h-BN (P6_3/mmc), N–vacancy complex (N_B–V_B), at the measured lattice, charge +1, spin 1, about C2v symmetry, nucleus: B with 3 N at 1.47 to 1.48 Å, 2.46 Å from the atom with the most spin
functional: HSE06
e²qQ/h for ¹¹B: 3.22 MHz
EFG asymmetry (Vxx − Vyy)/Vzz: 0.17
∫(ρ↑ − ρ↓) dV over the atom's Voronoi cell: 0.060 electrons
s contribution to the site's PAW-sphere spin magnetisation: 0.001 electrons
net p-electron spin within the atom's projector augmented-wave sphere: 0.030 electrons

3C-SiC, B–B complex (B_C–B_Si), 3C polytype, charge -1, spin 1/2, about C3v symmetry, nucleus: B with 3 C at 1.70 Å, part of the defect, 2.06 Å from the atom with the most spin
functional: r²SCAN on HSE06 geometries
e²qQ/h for ¹¹B: 1.86 MHz
∫(ρ↑ − ρ↓) dV over the atom's Voronoi cell: 0.212 electrons

Si2N2O (Cmc2_1), Al–B complex (Al_Si–B_Si), charge +1, spin 3/2, about C1 symmetry, nucleus: B with 1 O at 1.43 Å and 3 N at 1.54 to 1.66 Å, part of the defect, 1.59 Å from the atom with the most spin
functional: HSE06
remark: the sign means little, as η is near 1
e²qQ/h for ¹¹B: -0.94 MHz
EFG asymmetry (Vxx − Vyy)/Vzz: 0.99